Simulation summary

[PBEsol] Cd2Hg2ZnTe5 in I-4m2, No. 119 (remark: doubtful: differences from other cells or methods may come from unequal k-meshes, smearings or other settings): stiffness matrix element C44 = 21.05 GPa
[LDA] Zr2WReS8 in Pmm2, No. 25, [100]–[001] shear strain: +4.5%: density of states within about 0.4 eV of the Fermi energy = 0.422 states/eV per atom
[PBEsol0] RbLiGeF6 in P312, +2% biaxial strain in the (11-20) plane: computed E_g^dir = 9.340 eV, median optical excitation energy = 19.33 eV
[rev-vdW-DF2] Ti5Ru3 in P4/mmm, No. 123: density of states within about 0.2 eV of the Fermi energy = 0.708 states/eV per atom
[HSE03] FePtNi3 in Imm2, on the lattice of FeCoNi3: density of states within about 0.2 eV of the Fermi energy = 0.445 states/eV per atom, spin polarization near the Fermi level = -48.00 %, maximum atom-resolved spin moment = 3.248 μ_B
[PBEsol] Sr4CrFeO6 in C2/m, No. 12, uniaxial [001] strain of +1.6%: maximum atom-resolved spin moment = 2.205 μ_B
[mBJ] MgGeO3 ilmenite: electron effective mass m* = 0.43 m_0
[PBEsol] Na2FeBr4 in Cmmm, No. 65, parallel spins: spin polarization near the Fermi level = -99.97 %, maximum atom-resolved spin moment = 3.467 μ_B
[PBEsol] VPd2Cu in Fmmm, No. 69 (remark: doubtful: it relaxed to a cell whose proportions differ from the given one's by over 8%): net spin moment = 0.00 μB per atom
[HSE06] Ba3SrPd4Te4 in C2, +1.5% biaxial strain in the (010) plane: computed band gap E_g = 0.69 eV
[HSE06] GaAl3SbAs3 in P3m1, No. 156, +2.4% biaxial strain in (0001), no Poisson relaxation: mean nearest-neighbour (NN) spacing = 2.512 Å, shortest As nearest-neighbour distance = 2.486 Å, distance from As to its farthest first-shell neighbor = 2.544 Å
[SevenNet-0 (machine-learned potential)] NbCo8 in I4/mmm, No. 139: volume = 11.4 A^3/atom
[PBEsol] Y2NiAl4Si2 in I4/mmm, No. 139: density of states within about 0.2 eV of the Fermi energy = 0.350 states/eV per atom
[WC] B6NP5 in Pmm2, No. 25: computed E_g^dir = 0.889 eV
[r2SCAN+D3(BJ)] HfMoPtS6 in P3m1, No. 156: crystallographic density D_x = 6.236 g/cm^3, mean nearest-neighbour (NN) spacing = 2.445 Å, cell parameter a = 3.478 Å, lattice parameter c = 16.82 Å, average nearest-neighbor distance at the 6-coordinate Mo site = 2.459 Å
[mBJ] Ca3HfTiO7 in I4mm, No. 107: computed E_g^dir = 3.160 eV
[r2SCAN] TlAu2PO4 in I-42m, No. 121: formation energy = -1.06 eV atom⁻¹
[MACE-MPA-0 (machine-learned potential)] NaMgBiI6 in P312: stiffness matrix element C44 = 2.92 GPa, Hill-averaged Poisson ratio = 0.328, longitudinal sound velocity v_l (polycrystalline) = 2.020 km s⁻¹, polycrystalline shear wave velocity = 1.022 km s⁻¹, Debye temperature from elastic wave velocities = 98.29 K
[PBEsol+DMFT] BaRhSbO6 in P-31c, on the lattice of BaRhBiO6: largest long-lived d-shell local moment in the paramagnetic state = 1.380 μ_B, largest equal-time local magnetic moment of any d shell = 1.878 μ_B
[LDA] K3MnCl5 in I4/mcm, No. 140, alternating spin-up and spin-down (101) planes: maximum atom-resolved spin moment = 4.165 μ_B
[MVS] Sn3Si2GeN8 in Cm, No. 8: reciprocal of the direction-averaged inverse hole effective mass = 0.720 m_0
[TM] In4B2N3As3 in P3m1: density of states within about 0.4 eV of the Fermi energy = 0.255 states/eV per atom
[PET-OMat-S (machine-learned potential)] Al6N2P3As in P3m1, No. 156, (0001)-plane biaxial strain: +2%: volume = 18.1 A^3/atom
[PBEsol] Mg4SnO5 in I4: volume = 11.5 A^3/atom